DFT results

1. LaCuZn4 (P-6m2): r2SCAN meta-GGA 3d orbital population per Zn atom (occupied states) 10, centre of gravity of the occupied Zn 3d states with respect to the Fermi energy -7.47 eV
2. WFe2 (Fd-3m): r2SCAN meta-GGA 5d orbital population per W atom (occupied states) 5.1, centre of gravity of the occupied W 5d states with respect to the Fermi energy -2.73 eV, 3d orbital population per Fe atom (occupied states) 6.7, centre of gravity of the occupied Fe 3d states with respect to the Fermi energy -2.87 eV
3. La2PdGe3 (Imm2): r2SCAN meta-GGA 4s orbital population per Ge atom (occupied states) 1.3, centre of gravity of the occupied Ge 4s states with respect to the Fermi energy -8.85 eV, 4p orbital population per Ge atom (occupied states) 2.8, centre of gravity of the occupied Ge 4p states with respect to the Fermi energy -2.90 eV
4. YAu11Ga (C2/m): r2SCAN meta-GGA 4p orbital population per Ga atom (occupied states) 2.6, centre of gravity of the occupied Ga 4p states with respect to the Fermi energy -4.50 eV
5. GdV2Al20 (Fd-3m): r2SCAN meta-GGA 5d orbital population per Gd atom (occupied states) 2.6, centre of gravity of the occupied Gd 5d states with respect to the Fermi energy -3.13 eV, 4f orbital population per Gd atom (occupied states) 7.1, centre of gravity of the occupied Gd 4f states with respect to the Fermi energy -5.30 eV, 3d orbital population per V atom (occupied states) 4.3, centre of gravity of the occupied V 3d states with respect to the Fermi energy -2.14 eV
6. Na3Cr(AsO4)(CO3) (P2_1/m): r2SCAN+U 3d orbital population per Cr atom (occupied states) 4.4, occupied Cr 3d band center relative to the valence band maximum -1.69 eV, 2p orbital population per C atom (occupied states) 1.4, occupied C 2p band center relative to the valence band maximum -8.28 eV, 4s orbital population per As atom (occupied states) 0.5, occupied As 4s band center relative to the valence band maximum -10.84 eV
7. Sc3MoB7 (Cmcm): r2SCAN meta-GGA 3d orbital population per Sc atom (occupied states) 1.8, centre of gravity of the occupied Sc 3d states with respect to the Fermi energy -2.63 eV, 4d orbital population per Mo atom (occupied states) 5.0, centre of gravity of the occupied Mo 4d states with respect to the Fermi energy -3.75 eV, 2p orbital population per B atom (occupied states) 2.5, centre of gravity of the occupied B 2p states with respect to the Fermi energy -4.11 eV
8. Rb2NaCaCl5 (Cmcm): r2SCAN+rVV10 4p orbital population per Rb atom (occupied states) 6.0, occupied Rb 4p band center relative to the valence band maximum -8.43 eV, 3p orbital population per Cl atom (occupied states) 5.8, occupied Cl 3p band center relative to the valence band maximum -1.10 eV